Computed values

When the Hg$_\text{Si}$ defect in alpha-quartz silicon dioxide in No. 154 (charge state +1, total spin 3/2, approximate point group C1) is calculated with PBEsol on HSE06 geometries (remark: a lower, rearranged state exists; the ground state is unsure), the net spin on all the Hg atoms is 0.15 electrons, the net spin on all the O atoms is 2.86 electrons and the net spin on all the Si atoms is -0.01 electrons.